Mg₃YSc₃ (P6₃/m)
functional: r²SCAN
a-axis length: 8.804 Å
unit-cell edge length c: 5.258 Å
crystallographic density Dx: 2.792 g cm⁻³
⟨dNN⟩: 3.178 Å
separation of the closest pair of atoms: 3.163 Å

SrPd₆Sb₄ (P6̄m2)
functional: GGA-PBEsol
a-axis length: 7.620 Å
unit-cell edge length c: 4.237 Å

Mg₂RhAl₄Ge₂ (C2/m)
functional: GGA-PBEsol
a-axis length: 5.737 Å
b-axis length: 5.730 Å
unit-cell edge length c: 10.14 Å

SrNiGa₃ (I4mm)
functional: r²SCAN
a-axis length: 4.293 Å
unit-cell edge length c: 10.37 Å

Pt2PdSi4 (R-3m), Ir substituting for Pt, 1 in 8
functional: r²SCAN
a-axis length: 3.844 Å
unit-cell edge length c: 26.01 Å
average distance from the impurity site to the 8 nearest atoms: 2.477 Å
ΔV/V (per-atom volumes): -0.405 %

MgMnPd₆ (I4mm)
functional: r²SCAN
a-axis length: 3.921 Å
unit-cell edge length c: 15.66 Å

Ta₅Ti₃C₈ (R3m), P on the C site (PC) (site 2 of 8), 4.17% P doping
functional: r²SCAN
a-axis length: 3.146 Å
unit-cell edge length c: 61.46 Å
average distance from the impurity site to the 6 nearest atoms: 2.392 Å
ΔV/V (per-atom volumes): 1.891 %

ZrTi2N4 (Cmcm), Sb substituting for Ti, 25% Sb
functional: r²SCAN
a-axis length: 3.012 Å
b-axis length: 9.917 Å
unit-cell edge length c: 10.06 Å
average distance from the impurity site to the 6 nearest atoms: 2.112 Å
ΔV/V (per-atom volumes): 3.471 %

Sr5S4Se (C2/m), As substituting for S (site 2 of 2), 1 in 12
functional: HSE
a-axis length: 14.35 Å
b-axis length: 4.332 Å
unit-cell edge length c: 10.50 Å
average distance from the impurity site to the 6 nearest atoms: 3.119 Å
ΔV/V (per-atom volumes): 1.245 %

TiCu₂Al (P6₃/mmc), Mn on the Cu site (MnCu), 1 of 16 replaced
functional: r²SCAN
a-axis length: 4.101 Å
unit-cell edge length c: 7.611 Å
average distance from the impurity site to the 11 nearest atoms: 2.564 Å
ΔV/V (per-atom volumes): 0.010 %

Hf₃Zr₄TiN₈ (P3m1), C on the N site (CN) (site 2 of 8), 12.5% C doping
functional: r²SCAN
a-axis length: 3.155 Å
unit-cell edge length c: 21.75 Å
average distance from the impurity site to the 6 nearest atoms: 2.264 Å
ΔV/V (per-atom volumes): 1.081 %

brownmillerite dicalcium aluminate, Re on the Al site (ReAl) (4-fold site), 1 of 8 replaced
functional: HSE
a-axis length: 14.76 Å
b-axis length: 5.303 Å
unit-cell edge length c: 5.293 Å
average distance from the impurity site to the 4 nearest atoms: 1.935 Å
ΔV/V (per-atom volumes): 1.988 %

WGa4 (Im-3m), Hf substituting for W, 1 in 5
functional: r²SCAN
a-axis length: 5.914 Å
average distance from the impurity site to the 8 nearest atoms: 2.640 Å
ΔV/V (per-atom volumes): 3.601 %

1T-hafnium ditelluride (P3̄m1)
functional: r2SCAN+rVV10
a-axis length: 3.968 Å
unit-cell edge length c: 6.786 Å
lab value: a = 3.95, c = 6.66 Å (hexagonal)

HfTe3 (P21/m), Bi substituting for Hf, 1 in 8
functional: r2SCAN+rVV10
a-axis length: 5.912 Å
b-axis length: 3.953 Å
unit-cell edge length c: 10.32 Å
average distance from the impurity site to the 8 nearest atoms: 3.215 Å
ΔV/V (per-atom volumes): 3.044 %

CoNiSi4 (Pmmn)
functional: r²SCAN
a-axis length: 3.763 Å
b-axis length: 5.337 Å
unit-cell edge length c: 7.550 Å